Simulation summary

a-Al2O3/a-InGaZn4O7 interface with a nearby oxygen vacancy, at a depth of 0.2 Å in amorphous Al2O3 from interface 1
functional: HSE06
remark: one site in one model; a metastable level; a nearby site is lower; a lower state of another sort isn't counted; this method missed its lab check
transition level above valence band of amorphous InGaZn4O7 (+1/0): 2.21 eV

near-interfacial O_i defect in an a-HfO2/a-InGaZn4O7 stack, 1.9 Å deep in the a-HfO2 layer measured from interface 1, with bonds to 2 Hf and 1 O when charged +2, and to 4 Hf when charged -2
functional: HISS
remark: one site in one model; the same calculation in HSE06 missed its lab check
transition level above valence band of amorphous InGaZn4O7 (+1/0): 1.66 eV
transition level above valence band of amorphous InGaZn4O7 (0/-2): 2.30 eV